transition-state theory on r2SCAN+rVV10 gives the reaction Si-O + NH3 → Si-NH2 + H-O of one molecule with one Si-O bond in organosilicate glass (SiCOH) with 25% of its bridges as Si-CH₂-Si (Si₃₂C₁₆O₄₈H₃₂ model) (for one representative 1.62 Å Si–O bond, attacked Si coordinated by 4 O, leaving O by 2 Si, Si–O–Si angle 144°) (remark: not checked against measurements; the glass is a bond-switching model; no tunnelling or back reaction) a base-10 logarithm of the ZPE-inclusive rate prefactor in s⁻¹ at 25 °C of 11.9, a log₁₀ k (k in s⁻¹, from the reactant complex, 400 °C) of -4.1, a log10 per-bond rate (s⁻¹, equilibrated with 1 bar of gas, 400 °C) of -9.9, a base-10 logarithm of the ZPE-inclusive rate prefactor in s⁻¹ at 400 °C of 11.3, a log₁₀ k (k in s⁻¹, from the reactant complex, 900 °C) of 2.3 and a log10 per-bond rate (s⁻¹, equilibrated with 1 bar of gas, 900 °C) of -3.5.